First-principles data

[r2SCAN+rVV10] KMnHTe in Cmcm: site magnetic moment (max.) = 3.67 μ_B, Js = 0.00 T, E(lowest non-FM order) − E(FM) = -65 meV per magnetic atom
[r2SCAN] orthorhombic WNiB₂ in Pmma, #51: bulk modulus B0 = 312 GPa